{"compound": "bare molybdenum(110)", "system": "reaction Ru(tmm)(CO)3 → Ru(tmm)(CO)3* (between the inhibitors; Ru(tmm)(CO)3 = tricarbonyl(trimethylenemethane)ruthenium) at a full inhibitor layer of (dimethylamino)trimethylsilane (bound by SiMe3(NMe2) → SiC5H14N* + ½ H2; 2.0 per nm²), 1.54 nm² supercell, gas pressure 10 Pa", "method": "transition-state theory on r2SCAN+rVV10", "remark": "not checked against measurements; from a constrained structure, not a true saddle; its electronic state is in doubt; the inhibitors move aside, over an unknown barrier; the top may be a constrained point on the way into the layer; with estimated vibrations", "log10 of the net rate per site in s⁻¹ at 150 °C, ignoring competing reactions": -2.8, "log10 of the net rate per site in s⁻¹ at 250 °C, ignoring competing reactions": -2.8, "log10 of the net rate per site in s⁻¹ at 350 °C, ignoring competing reactions": -2.8}
{"compound": "SiOCH model surface of methylated a-SiO₂ (2.8 Si-CH₃/nm², 1.4 OH/nm²)", "system": "reaction O-H* + Co(iPr-amd)2 → O-Co(iPr-amd)* + HiPr-amd (Co(iPr-amd)2 = bis(N,N'-diisopropylacetamidinato)cobalt) at a full inhibitor layer of (dimethylamino)trimethylsilane (bound by SiMe3(NMe2) + H* → SiC3H9* + C2H7N; 0.7 per nm²), 1.45 nm² supercell, gas pressure 10 Pa", "method": "transition-state theory on rev-vdW-DF2//r2SCAN+rVV10", "remark": "not checked against measurements; its electronic state is in doubt; one patch of a glass that a learned potential made; the slab may have a lower form; with estimated vibrations", "Arrhenius activation energy for desorption of the gaseous product at 250 °C [eV]": 1.02, "log10[k_des(product) (s⁻¹)] at 250 °C": 9.7}
{"compound": "clean TiN(100)", "system": "bis(ethylcyclopentadienyl)ruthenium adsorbed on a full inhibitor layer of imidazole (bound by imidazole → C3H3N2* + ½ H2; 3.9 per nm²), supercell area of 1.78 nm²", "method": "transition-state theory on r2SCAN+rVV10", "remark": "not checked against measurements; with estimated vibrations", "activation energy for molecular desorption from the Arrhenius equation at 250 °C [eV]": 0.78, "log10 of the attempt frequency for molecular desorption in s⁻¹ at 250 °C": 18.2, "log10[k_des,mol (s⁻¹)] at 150 °C": 8.9, "log10[k_des,mol (s⁻¹)] at 250 °C": 10.7, "log10[k_des,mol (s⁻¹)] at 350 °C": 11.9}
{"compound": "bare W(110)", "system": "reaction Hf(NMe2)4 → C8H23HfN4* + H* (by C-H scission; Hf(NMe2)4 = tetrakis(dimethylamido)hafnium) at a full inhibitor layer of butylsilane (bound by SiH3(nBu) → SiC4H11* + ½ H2; 4.7 per nm²), 1.48 nm² cell", "method": "rev-vdW-DF2//r2SCAN+rVV10", "remark": "not checked against measurements", "transition-state energy relative to the separated reactants [eV]": 2.33, "activation energy Ea referenced to the adsorbed state [eV]": 2.87, "change in transition-state energy on inhibition, inhibited minus uninhibited, most favourable site on each surface [eV]": 5.37}
{"compound": "amorphous HfO₂ with 6.7 OH/nm²", "system": "Si3H8 adsorbed, supercell area of 1.19 nm²", "method": "transition-state theory on optB88-vdW//r2SCAN+rVV10", "remark": "not checked against measurements; one patch of a glass that a learned potential made", "activation energy for molecular desorption from the Arrhenius equation at 250 °C [eV]": 0.77, "log10[k_des,mol (s⁻¹)] at 150 °C": 7.8, "log10[k_des,mol (s⁻¹)] at 250 °C": 9.6, "log10[k_des,mol (s⁻¹)] at 350 °C": 10.8, "log10[k_des,mol (s⁻¹)] at 450 °C": 11.6}
{"compound": "bare copper(111)", "system": "reaction Hf(OiPr)4 → Hf(OiPr)3* + OiPr* (Hf(OiPr)4 = tetraisopropoxohafnium) at a full inhibitor layer of acetic acid (bound by AcOH → C2H3O2* + ½ H2; 6.7 per nm²), less one molecule per cell,, 1.48 nm² supercell, gas pressure 10 Pa", "method": "transition-state theory on r2SCAN+rVV10", "remark": "not checked against measurements; the inhibitors move aside, over an unknown barrier; with estimated vibrations", "log10 of the pre-exponential factor for the reaction from the adsorbed state in s⁻¹ at 250 °C": 11.9, "log10(k/s⁻¹) from the adsorbed state at 250 °C": 3.3}
{"compound": "bare ruthenium(0001)", "system": "RuO4 adsorbed on a full inhibitor layer of (dimethylamino)dimethyl(octyl)silane (bound by SiMe2(nOct)(NMe2) → SiC12H28N* + ½ H2; 1.9 per nm²), less one molecule per cell,, supercell area of 1.57 nm²", "method": "r2SCAN+rVV10", "remark": "the reference layer relaxed to a lower form", "closest approach of the molecule's O to any surface Ru atom [Å]": 1.92, "z-position of the precursor Ru relative to the top heavy atom of the undisturbed layer [Å]": -2.8, "Q_Bader(adsorbate) [e]": -1.94}
{"compound": "Si(100)-(2×1), with one H on each dimer atom, carrying the product of Mo(cht)(CO)3 → Mo(cht)(CO)2* + CO", "system": "reaction Mo(cht)(CO)2* + H2 → MoH(CO)2(cht·H)* (and then MoC9H10O2 leaves to the gas), 1.18 nm² supercell, gas pressure 10 Pa", "method": "transition-state theory on rev-vdW-DF2//r2SCAN+rVV10", "remark": "not checked against measurements; an upper limit; with estimated vibrations", "log10 of the net rate per site in s⁻¹ at 150 °C, ignoring competing reactions": -9.9, "log10 of the net rate per site in s⁻¹ at 250 °C, ignoring competing reactions": -7.3, "log10 of the net rate per site in s⁻¹ at 350 °C, ignoring competing reactions": -5.5, "log10 of the net rate per site in s⁻¹ at 450 °C, ignoring competing reactions": -4.2}